Computed values

1. ordered PtSe₀.₇₅S₀.₂₅ (P1̄, #2): HSE06 hybrid DFT mean interatomic distance between selenium and its 4 nearest neighbouring atoms 2.445 Å